Calculated properties

α-quartz SiO2(10-10) with 7.6 vicinal silanols per nm², recoil ejection of Si(OH) from the surface, kick along the outward normal to the group Si(OH) as a whole, which has 3 Si-O bonds to the surface and whose Si lies 1.35 Å below the highest atom, 1.31 nm² cell at 0 K, one trajectory after a recoil of 26.13 eV, the departing fragment being the kicked atoms with any ligands that hung on them, less any that have broken away; r2SCAN molecular dynamics; force pulling the departing fragment back (at 60.38 fs) 3.00 eV/Å; force pulling the departing fragment back (at 92.8 fs) -1.00 eV/Å; force pulling the departing fragment back (at 125.58 fs) -0.68 eV/Å; force pulling the departing fragment back (at 152.47 fs) 2.51 eV/Å
amorphous In-Ga-Zn oxide (In:Ga:Zn = 5:1:6), O atom (bonded to 2 In and 3 Zn; 2.79 Å from the defect) at an O vacancy with one H 2.4 Å away (charge -1; as H on metal; the missing O was bonded to 1 In and 2 Zn; the metals nearest to the vacant site are Zn at 1.5 Å, Zn at 1.6 Å, In at 2.4 Å, Zn at 2.8 Å and Zn at 2.9 Å); HSE06 on r2SCAN geometries (remark: such values missed their lab check; a learned potential made the glass; it may ionize in a larger cell; metals trap two of the electrons, and in HSE06 such forms are almost never as stable as charge +1); quadrupole coupling C_Q of ¹⁷O 4.02 MHz